Computed values

a mean-field microkinetic model on RPBE//rev-vdW-DF2 (worse than guessing on published processes) run on W growth on W(110) by thermal ALD with sequential exposures to WCl5 and AlH3(N(CH3)3), doses: 10 Pa for 2 s then 100 Pa for 10 s, with 5 s purges (remark: this model missed its lab check; saturation is unsure, as dense layers rebuild the surface; no growth of W; that may be false, as this functional puts deposition too far uphill; the co-reactant alone keeps depositing its own metal) finished: net W growth per cycle (100 °C) = 0.00 atoms/nm²